Calculated properties

r2SCAN+rVV10 predicts that recoil-free γ-ray resonance absorption by gadolinium-155 in GdTa₆Cl₁₈ in R-3 has a Gd IS (vs. SmPd₃ source) of 0.54 mm/s, a Gd quadrupole interaction eQV_zz of -0.83 mm/s, a principal component of the electric field gradient at the gadolinium site of -1.88 ×10²¹ V/m² and an EFG asymmetry parameter η at the Gd site of 0.00. DFT-r2SCAN predicts that the 155Gd Mössbauer spectrum of GdRh2In in P4/mmm has a Gd IS (vs. SmPd₃ source) of 0.06 mm/s, a Gd quadrupole interaction eQV_zz of 2.81 mm/s, a principal component of the electric field gradient at the gadolinium site of 6.39 ×10²¹ V/m² and an EFG asymmetry parameter η at the Gd site of 0.00. DFT-r2SCAN gives recoil-free γ-ray resonance absorption by gadolinium-155 in GdMn₁₂ in Imm2 a Gd IS (vs. SmPd₃ source) of 0.34 mm/s, a Gd quadrupole interaction eQV_zz of 2.48 mm/s, a principal component of the electric field gradient at the gadolinium site of 5.63 ×10²¹ V/m² and an EFG asymmetry parameter η at the Gd site of 0.11. DFT-r2SCAN gives the 155Gd Mössbauer spectrum of LiCaGdSe3 in C2/m a Gd IS (vs. SmPd₃ source) of 0.51 mm/s, a Gd quadrupole interaction eQV_zz of 0.26 mm/s, a principal component of the electric field gradient at the gadolinium site of 0.59 ×10²¹ V/m² and an EFG asymmetry parameter η at the Gd site of 0.41.